Formula & Symmetry & Case & Functional & Energy relative to the unstrained structure [meV atom⁻¹] & Average in-plane normal stress (+ tensile, − compressive) [GPa] \\
\hline
In2Ga2NAs3 & Pm & biaxially strained by +1% in the (100) plane, cell otherwise fixed & PBEsol & 2.106 & 1.588 \\